Simulation summary

Formula, Space group, Functional, Electron-phonon coupling constant λ
Ca1 N5 Ti4, "R-3m, No. 166", linear response in r²SCAN, 0.76
Li1 P1 Te2 Zr2, "R-3m, No. 166", linear response in PBEsol, 0.35
Bi1 Sb1 Th1, "I4/mmm, No. 139", linear response in PBEsol, 0.25
In1 Po1, "Fm-3m, No. 225", linear response in PBEsol, 0.68
Al1 Ca1 Ir1, "Cmcm, No. 63", linear response in r²SCAN, 0.38
fluorite-type niobium dihydride, -, linear response in PBEsol, 0.39
Co1 P1 Th1, "I4_1md, No. 109", linear response in PBEsol, 0.43
Au1 Ge3 Sr1, "I4mm, No. 107", linear response in PBEsol, 0.49